When a Ga atom (bonded to 5 O; 2.70 Å from the defect) at interstitial H (charge -1; as H on metal; nearest metals Zn at 1.6 Å, Zn at 1.7 Å, Ga at 2.7 Å, Zn at 3.1 Å and In at 3.1 Å) in low-density amorphous InGaZnO4 (5.24 g/cm³) is calculated with HSE06 on r2SCAN geometries (remark: such values missed their lab check; a learned potential made the glass; usually not the lowest form at this charge), the quadrupole coupling C_Q of ⁷¹Ga is 7.2 MHz.
We ran LAK on r2SCAN geometries on a Ga atom (bonded to 5 O; 3.38 Å from the defect) at an O vacancy holding two H (charge 0; as two H on metals; the missing O was bonded to 3 Ga; nearest metals Ga at 1.8 Å, Ga at 1.8 Å, Ga at 2.5 Å, Ga at 3.1 Å and Ga at 3.5 Å) in amorphous Ga2O3 (remark: such values missed their lab check; a learned potential made the glass) and found that its quadrupole coupling C_Q of ⁷¹Ga is -15.6 MHz.